Computed values

HSE06 on r2SCAN geometries predicts that an H atom (neighbours Ga at 1.82 Å (which has 4 O), In at 1.88 Å (5 O); nearest O at 2.37 and 2.42 Å; H at 1.58 Å) at an O vacancy with two H 3.6 and 3.9 Å away (charge +2; as one H on metal and a hydroxyl; the missing O was bonded to 1 In and 3 Zn; the metals nearest to the vacant site are Zn at 1.7 Å, Zn at 2.2 Å, Zn at 2.2 Å, In at 2.5 Å and Zn at 3.0 Å) in amorphous In-Ga-Zn-O (In:Ga:Zn = 2:1:3) (remark: such values missed their lab check, which had only other elements; a learned potential made the glass) has a quadrupole coupling C_Q of ²H of 0.068 MHz and a field-gradient asymmetry η of 0.28.

r²SCAN predicts that an H atom (neighbours Zn at 1.64 Å (which has 3 O), In at 2.10 Å (4 O), In at 2.28 Å (5 O); nearest O at 2.71 and 2.74 Å) at an O vacancy holding two H (charge 0; as two H on metals; the missing O was bonded to 3 In and 1 Zn; nearest metals In at 2.0 Å, Zn at 2.1 Å, In at 2.2 Å, In at 2.3 Å and Zn at 3.6 Å) in amorphous In-Ga-Zn-O (In:Ga:Zn = 2:1:2) (remark: such values missed their lab check, which had only other elements; a learned potential made the glass) has a quadrupole coupling C_Q of ²H of 0.058 MHz and a field-gradient asymmetry η of 0.32.

HSE06 on r2SCAN geometries gives an H atom (neighbours Ga at 1.55 Å (which has 4 O); nearest O at 2.37 and 2.39 Å) at interstitial H (charge -1; as H on metal; nearest metals Ga at 1.5 Å, Ga at 2.4 Å, Ga at 2.6 Å, Ga at 3.0 Å and Ga at 3.1 Å) in a-GaZnO (Ga:Zn = 5:1) (remark: such values missed their lab check, which had only other elements; a learned potential made the glass; usually not the lowest form at this charge) a quadrupole coupling C_Q of ²H of 0.080 MHz and a field-gradient asymmetry η of 0.03.

LAK on r2SCAN geometries gives an H atom (of a hydroxyl; nearest O at 0.968 and 2.22 Å; its O has Ga at 1.94 Å (which has 5 O), In at 2.31 Å (6 O)) at interstitial H (charge +1; as a hydroxyl; nearest metals Ga at 2.4 Å, Ga at 2.6 Å, In at 2.8 Å, In at 3.1 Å and Zn at 3.3 Å) in amorphous InGaZnO4 with a low mass density of 5.24 g cm⁻³ (remark: such values missed their lab check, which had only other elements; a learned potential made the glass; includes a lasting rearrangement of the glass) a quadrupole coupling C_Q of ²H of 0.295 MHz and a field-gradient asymmetry η of 0.06.

LAK on r2SCAN geometries gives an H atom (of a hydroxyl; nearest O at 0.971 and 2.42 Å; its O has Ga at 1.87 Å (which has 4 O), In at 2.25 Å (6 O)) at interstitial H (charge +1; as a hydroxyl; nearest metals Ga at 2.3 Å, In at 2.8 Å, Ga at 3.0 Å, Zn at 3.1 Å and Ga at 3.2 Å) in amorphous In-Ga-Zn-O (In:Ga:Zn = 1:4:1) (remark: such values missed their lab check, which had only other elements; a learned potential made the glass; includes a lasting rearrangement of the glass) a quadrupole coupling C_Q of ²H of 0.284 MHz and a field-gradient asymmetry η of 0.11.

LAK on r2SCAN geometries gives an H atom (neighbours Ga at 1.53 Å (which has 3 O); nearest O at 2.59 and 2.63 Å) at interstitial H (charge -1; as H on metal; nearest metals Ga at 1.5 Å, In at 2.5 Å, Ga at 2.6 Å, Ga at 3.1 Å and In at 3.4 Å) in a-InGaO (In:Ga = 2:1) (remark: such values missed their lab check, which had only other elements; a learned potential made the glass; usually not the lowest form at this charge; includes a lasting rearrangement of the glass) a quadrupole coupling C_Q of ²H of 0.087 MHz and a field-gradient asymmetry η of 0.09.

LAK on r2SCAN geometries gives an H atom (neighbours Ga at 1.59 Å (which has 3 O), Zn at 2.18 Å (3 O); nearest O at 2.81 and 2.85 Å) at an O vacancy holding one H (charge -1; as H on metal; the missing O was bonded to 2 Ga and 1 Zn; nearest metals Ga at 1.9 Å, Zn at 2.1 Å, Ga at 2.6 Å, Zn at 3.0 Å and Zn at 3.1 Å) in a-GaZnO (Ga:Zn = 1:1) (remark: such values missed their lab check, which had only other elements; a learned potential made the glass; metals trap two of the electrons) a quadrupole coupling C_Q of ²H of 0.073 MHz and a field-gradient asymmetry η of 0.08.

LAK on r2SCAN geometries predicts that an H atom (neighbours Ga at 1.63 Å (which has 4 O); nearest O at 2.48 and 2.64 Å) at an O vacancy holding one H (charge -1; as H on metal; the missing O was bonded to 1 In, 2 Ga and 1 Zn; nearest metals Ga at 1.6 Å, Ga at 1.8 Å, Zn at 2.5 Å, In at 2.8 Å and Ga at 3.3 Å) in amorphous In-Ga-Zn-O (In:Ga:Zn = 2:3:1) (remark: such values missed their lab check, which had only other elements; a learned potential made the glass; metals trap two of the electrons, and in HSE06 such forms are almost never as stable as charge +1) has a quadrupole coupling C_Q of ²H of 0.057 MHz and a field-gradient asymmetry η of 0.11.

r²SCAN gives an H atom (neighbours Ga at 1.69 Å (which has 4 O), In at 2.01 Å (5 O); nearest O at 2.37 and 2.47 Å) at interstitial H (charge -1; as H on metal; nearest metals Ga at 1.7 Å, In at 2.0 Å, Ga at 2.6 Å, In at 3.6 Å and Ga at 3.7 Å) in a-InGaO (In:Ga = 3:1) (remark: such values missed their lab check, which had only other elements; a learned potential made the glass; usually not the lowest form at this charge) a quadrupole coupling C_Q of ²H of 0.048 MHz and a field-gradient asymmetry η of 0.39.